DFT results

| Compound | Space group | Theory | Remark | Energy of mixing from Hf6FeNi and Zr6FeNi in the I4/mmm structure [meV/atom] |
|---|---|---|---|---|
| ordered Hf5.5Zr0.5FeNi | No. 38 | DFT-r2SCAN | doubtful: it includes the strain energy of another functional's geometry | -1.68 |